Computed values

With r2SCAN-D4//PBE0-D3(BJ), we obtain for the gas-phase reaction HfCl2(OH)2 → HfCl2(OH) + OH (remark: not checked against measurements) a BDE at 298 K of 538.3 kJ/mol.